Relaxed structures from a DFT study of Zr(NEtMe)4 adsorbed on a free monolayer of WS2

They can include metastable forms and reference structures, such as a clean host or a free molecule. Learned potentials proposed many of the starting structures, and made any amorphous part.

A slab (C12H32N4S32W16Zr), relaxed in r2SCAN+rVV10 with the first atom held:
97
Lattice="12.6823 0 0 -6.3411 10.9832 0 0 0 27" pbc="T T F"
S 1.585 0.915 5
S 4.756 0.915 5.002
S 7.926 0.915 5.001
S 11.097 0.917 4.998
S 0 3.662 5.002
S 3.171 3.662 5.001
S 6.341 3.661 5.001
S 9.513 3.662 5.002
S -1.583 6.407 5.002
S 1.583 6.406 5
S 4.757 6.407 4.998
S 7.928 6.407 5
S -3.168 9.153 5.001
S 0.001 9.153 5.003
S 3.171 9.154 4.996
S 6.345 9.152 4.998
W -0.001 1.831 6.562
W 3.171 1.831 6.563
W 6.341 1.831 6.564
W 9.511 1.83 6.563
W -1.584 4.576 6.565
W 1.585 4.576 6.563
W 4.756 4.577 6.563
W 7.927 4.576 6.563
W -3.168 7.323 6.562
W 0.001 7.323 6.566
W 3.17 7.322 6.558
W 6.341 7.324 6.562
W -4.754 10.067 6.563
W -1.583 10.068 6.565
W 1.588 10.068 6.564
W 4.758 10.068 6.558
S 1.585 0.916 8.12
S 4.755 0.916 8.128
S 7.926 0.916 8.126
S 11.095 0.912 8.123
S 0.001 3.66 8.128
S 3.171 3.662 8.127
S 6.341 3.663 8.127
S 9.512 3.66 8.127
S -1.585 6.408 8.128
S 1.588 6.407 8.126
S 4.753 6.41 8.121
S 7.929 6.407 8.121
S -3.169 9.152 8.127
S 0.004 9.154 8.129
S 3.179 9.151 8.12
S 6.341 9.156 8.127
H 1.999 8.3 10.501
H 2.717 10.617 10.5
H 6.365 7.526 10.556
H -4.491 10.624 10.603
H -0.599 1.569 10.755
H 6.066 5.804 10.8
H 1.136 1.82 10.962
H 3.602 6.432 11.028
H 7.651 6.506 11.194
C 6.567 6.684 11.239
H -4.539 9.015 11.319
C 0.182 1.777 11.49
H 1.945 6.053 11.518
C 2.398 8.161 11.522
C -4.67 10.078 11.541
C 3.057 10.454 11.535
H 10.216 0.177 11.714
C 2.796 6.709 11.712
N 3.484 9.087 11.755
H -0.003 2.763 11.922
N 6.702 10.327 12.097
H 1.555 8.403 12.193
H -3.868 10.369 12.241
H 2.22 10.733 12.196
C 0.196 0.705 12.578
N 6.082 6.981 12.567
H 3.143 6.523 12.732
Zr 5.327 8.883 12.689
H 7.93 4.857 12.822
H 11.94 0.763 13.148
H 5.458 5.045 13.072
H 0.998 0.947 13.299
C 6.102 5.849 13.47
C 7.493 5.276 13.73
H 8.167 6.051 14.102
H 2.716 9.181 14.31
H 5.655 6.168 14.417
H 7.444 4.477 14.472
H -5.205 9.894 14.569
N 4.787 9.195 14.662
H 7.322 8.174 14.953
C 3.421 9.337 15.128
C 7.171 9.185 15.342
H 3.236 10.338 15.549
C 5.724 9.4 15.752
H 3.19 8.609 15.92
H -4.847 9.315 16.198
H 5.607 10.415 16.168
H 5.477 8.71 16.576

A slab (C12H32N4S32W16Zr), relaxed in r2SCAN+rVV10 with the first atom held:
97
Lattice="12.6823 0 0 -6.3411 10.9832 0 0 0 27" pbc="T T F"
S 1.585 0.915 5
S 4.753 0.91 5.006
S 7.925 0.91 5.007
S 11.095 0.911 5.006
S -0.003 3.655 5.004
S 3.167 3.656 5.003
S 6.337 3.652 5.002
S 9.51 3.652 5.003
S -1.586 6.401 5.001
S 1.583 6.402 5.005
S 4.751 6.402 5
S 7.924 6.399 4.995
S -3.17 9.147 4.996
S -0.001 9.148 5.005
S 3.168 9.148 5.005
S 6.336 9.149 4.995
W -0.001 1.824 6.567
W 3.168 1.825 6.568
W 6.339 1.824 6.568
W 9.51 1.825 6.57
W -1.589 4.572 6.564
W 1.582 4.572 6.566
W 4.755 4.572 6.563
W 7.923 4.569 6.561
W -3.174 7.316 6.558
W -0.003 7.317 6.567
W 3.169 7.317 6.567
W 6.339 7.318 6.558
W -4.758 10.063 6.555
W -1.589 10.061 6.565
W 1.584 10.063 6.568
W 4.755 10.062 6.566
S 1.584 0.902 8.128
S 4.752 0.907 8.13
S 7.924 0.909 8.133
S 11.098 0.908 8.132
S -0.006 3.657 8.127
S 3.17 3.661 8.123
S 6.339 3.657 8.129
S 9.508 3.658 8.129
S -1.592 6.403 8.128
S 1.582 6.402 8.13
S 4.758 6.403 8.127
S 7.922 6.4 8.116
S -3.183 9.145 8.121
S -0.002 9.147 8.129
S 3.171 9.147 8.131
S 6.346 9.147 8.121
H 1.621 2.774 10.41
H 6.659 7.525 10.482
H -1.96 10.004 10.533
H 3.948 2.365 10.595
H -3.507 7.438 10.726
H 5.43 9.736 10.766
H -1.194 8.473 10.967
H 0.478 1.664 11.161
C 1.396 2.232 11.34
H 8.382 5.95 11.257
C -1.39 9.498 11.325
H -0.423 10.019 11.385
C 8.5 7.013 11.475
C 7.155 7.714 11.451
C 3.785 2.006 11.626
N 2.484 1.355 11.716
N 7.255 9.135 11.688
C 5.947 9.757 11.738
H 4.564 1.258 11.817
H 6.021 10.812 12.035
H 1.171 2.989 12.105
H 6.49 7.256 12.206
H 3.272 3.982 12.388
H 4.987 3.588 12.479
H -3.7 7.115 12.45
H 5.289 9.268 12.473
Zr -3.973 10.409 12.46
C 3.981 3.176 12.586
N -2.133 9.507 12.565
H -1.177 7.81 13.339
H 0.523 9.669 13.442
H 3.85 2.852 13.621
C -1.474 8.823 13.659
C -0.252 9.558 14.203
N -4.579 10.655 14.406
H 1.727 1.744 14.487
H 7.688 8.598 14.481
H -2.2 8.696 14.469
H -0.535 10.555 14.548
H 0.185 9.013 15.042
C -5.01 9.478 15.135
C 1.654 0.898 15.177
H 6.644 9.588 15.51
H 0.657 0.955 15.645
H 3.718 1.024 15.807
H -4.368 9.249 15.996
C 2.723 1.044 16.257
H 2.605 1.989 16.793
H 2.668 0.238 16.99

A slab (C12H32N4S32W16Zr), relaxed in r2SCAN+rVV10 with the first atom held:
97
Lattice="12.6823 0 0 -6.3411 10.9832 0 0 0 27" pbc="T T F"
S 1.585 0.915 5
S 4.754 0.915 5.004
S 7.923 0.917 4.998
S 11.098 0.915 4.996
S 0 3.663 4.998
S 3.171 3.661 5.004
S 6.339 3.661 5.006
S 9.509 3.666 4.997
S -1.589 6.409 4.995
S 1.587 6.405 4.998
S 4.755 6.404 5.003
S 7.925 6.406 5.002
S -3.174 9.154 5.002
S -0.004 9.156 4.997
S 3.168 9.152 5
S 6.34 9.152 5.001
W -0.002 1.833 6.559
W 3.169 1.831 6.564
W 6.34 1.83 6.566
W 9.514 1.833 6.555
W -1.586 4.58 6.559
W 1.584 4.577 6.564
W 4.754 4.576 6.568
W 7.926 4.577 6.566
W -3.172 7.323 6.564
W -0.001 7.322 6.555
W 3.169 7.322 6.563
W 6.339 7.321 6.563
W -4.758 10.068 6.566
W -1.59 10.068 6.565
W 1.583 10.069 6.56
W 4.753 10.069 6.561
S 1.58 0.92 8.122
S 4.752 0.913 8.131
S 7.936 0.918 8.116
S 11.095 0.917 8.123
S -0.004 3.664 8.125
S 3.167 3.66 8.129
S 6.341 3.659 8.131
S 9.514 3.661 8.123
S -1.581 6.413 8.118
S 1.583 6.409 8.124
S 4.754 6.408 8.129
S 7.925 6.409 8.128
S -3.172 9.15 8.132
S -0.005 9.147 8.119
S 3.166 9.154 8.126
S 6.335 9.151 8.122
H -5.125 9.966 10.417
H -2.512 5.483 10.481
H 0.668 10.304 10.507
H 6.504 0.999 10.584
H -0.159 5.861 10.675
H -3.672 10.89 10.749
H 0.818 8.151 10.897
C 6.688 0.103 11.199
H -3.65 6.606 11.235
C -4.519 10.389 11.236
H 0.712 1.259 11.278
C -2.682 6.118 11.366
N -1.627 7.094 11.531
H 8.723 0.703 11.624
C -0.329 6.455 11.591
H 4.404 1.538 11.688
H 1.762 6.98 11.818
C 0.789 7.47 11.751
N -0.889 10.676 11.828
C 0.98 0.451 11.965
H 6.942 8.118 11.98
N -3.999 9.315 12.06
C 7.829 0.394 12.172
H -2.753 5.43 12.227
H 0.052 0.024 12.348
Zr -1.978 8.996 12.319
C 4.742 0.806 12.438
H -0.294 5.731 12.425
H 0.66 8.059 12.669
C 7.658 8.528 12.71
H 1.527 0.883 12.806
H 1.731 10.484 12.752
H 7.574 1.194 12.869
H 3.841 0.453 12.965
H 5.343 1.34 13.186
H 8.105 7.681 13.239
H 7.083 9.099 13.452
H -2.408 6.748 14.227
N -1.66 8.704 14.338
H -0.565 10.436 14.676
C -2.085 7.476 14.978
C -1.049 9.646 15.259
H -1.262 7.014 15.545
H -2.924 7.616 15.674
H -2.823 10.803 15.708
H -0.246 9.143 15.824
C -2.026 10.284 16.245
H 4.828 0.022 16.885
H -2.488 9.537 16.893

A slab (C12H32N4S32W16Zr), relaxed in r2SCAN+rVV10 with the first atom held:
97
Lattice="12.6823 0 0 -6.3411 10.9832 0 0 0 27" pbc="T T F"
S 1.585 0.915 5
S 4.757 0.916 5.003
S 7.926 0.916 5.006
S 11.098 0.917 5.001
S -0.003 3.663 5.003
S 3.169 3.663 4.999
S 6.34 3.662 5.004
S 9.513 3.663 5.005
S -1.587 6.409 5.009
S 1.583 6.413 5.004
S 4.755 6.41 5.006
S 7.925 6.408 5.006
S -3.172 9.153 5.005
S 0 9.154 5.007
S 3.169 9.155 5.006
S 6.342 9.153 5.006
W 0.004 1.831 6.565
W 3.167 1.831 6.562
W 6.341 1.833 6.567
W 9.513 1.832 6.565
W -1.586 4.577 6.57
W 1.583 4.579 6.562
W 4.754 4.577 6.564
W 7.925 4.576 6.566
W -3.172 7.323 6.57
W -0.001 7.325 6.57
W 3.17 7.324 6.568
W 6.341 7.323 6.57
W -4.757 10.072 6.567
W -1.586 10.069 6.566
W 1.585 10.07 6.57
W 4.756 10.07 6.566
S 1.587 0.919 8.136
S 4.753 0.918 8.126
S 7.928 0.919 8.132
S 11.102 0.919 8.121
S 0.004 3.66 8.13
S 3.163 3.661 8.116
S 6.338 3.663 8.13
S 9.511 3.661 8.132
S -1.587 6.408 8.134
S 1.584 6.408 8.129
S 4.754 6.406 8.132
S 7.925 6.403 8.13
S -3.173 9.157 8.128
S -0.003 9.156 8.133
S 3.172 9.156 8.131
S 6.341 9.157 8.131
H 4.649 10.556 10.517
H 1.734 4.638 10.582
H 7.718 8.073 10.62
H 10.385 1.843 10.704
H 4.543 2.443 10.704
H 4.14 4.143 10.688
H -2.084 9.789 10.672
H -1.044 3.047 10.902
H -3.254 7.748 10.91
H 4.156 0.488 11.143
N -0.437 1.088 11.305
C 11.232 2.131 11.346
C 4.032 3.223 11.28
H 6.093 9.973 11.335
N 2.62 2.889 11.406
C -4.22 7.892 11.399
C 5.317 10.745 11.372
C 1.782 4.069 11.523
C -2.425 10.454 11.48
H 0.751 3.793 11.785
N -3.84 10.332 11.764
Zr 1.564 1.187 11.895
H 8.204 6.963 11.912
H 2.129 4.754 12.309
H 4.721 10.577 12.283
C -4.187 9.064 12.376
H -1.805 10.247 12.367
H 5.793 3.667 12.46
C 4.744 3.401 12.618
C 10.71 2.443 12.749
H 9.942 3.22 12.709
H -5.172 9.153 12.847
H 10.27 1.56 13.215
H 4.706 2.477 13.199
H 4.284 4.191 13.213
H -3.48 8.84 13.191
H -1.157 2.788 13.39
N 1.335 1.499 13.924
H 6.4 10.811 13.927
H 2.256 3.339 14.15
C 0.509 0.54 14.627
C 1.804 2.57 14.779
H -0.325 1.034 15.152
H 0.945 3.042 15.288
H 3.679 1.657 15.36
H -5.277 10.931 15.367
C 2.819 2.135 15.834
H 3.174 2.998 16.403
H 2.387 1.427 16.543

The free adsorbate (C12H32N4Zr), relaxed in r2SCAN+rVV10:
49
C12H32N4Zr
Zr -0.186 0.102 -0.111
C 1.032 3.854 -1.515
C 0.961 2.884 -0.338
N 1.229 1.499 -0.681
C 2.596 1.261 -1.088
H 0.362 3.538 -2.317
H 0.749 4.861 -1.202
H 2.042 3.906 -1.922
H -0.04 2.945 0.115
H 1.662 3.225 0.445
H 2.775 0.19 -1.2
H 2.846 1.737 -2.046
H 3.312 1.64 -0.341
C 2.129 -3.499 0.619
C 0.713 -2.944 0.491
N 0.609 -1.773 -0.353
C 0.909 -2.013 -1.75
H 2.81 -2.731 0.992
H 2.511 -3.852 -0.34
H 2.148 -4.342 1.313
H 0.051 -3.742 0.11
H 0.337 -2.676 1.483
H 1.969 -2.232 -1.937
H 0.669 -1.123 -2.352
H 0.317 -2.844 -2.165
C 1.671 0.321 2.544
C 0.22 0.411 2.987
N -0.716 0.31 1.884
C -2.082 0.414 2.361
H 1.938 1.153 1.889
H 1.862 -0.61 2.002
H 2.338 0.344 3.407
H 0.014 -0.389 3.718
H 0.065 1.358 3.531
H -2.787 0.358 1.53
H -2.257 1.366 2.885
H -2.325 -0.391 3.071
C -2.753 -1.955 -0.7
C -3.037 -0.603 -1.332
N -1.962 0.352 -1.151
C -2.289 1.618 -1.776
H -3.617 -2.612 -0.807
H -2.541 -1.858 0.37
H -1.895 -2.439 -1.168
H -3.967 -0.19 -0.902
H -3.246 -0.742 -2.406
H -3.218 2.044 -1.366
H -2.432 1.516 -2.863
H -1.493 2.349 -1.622
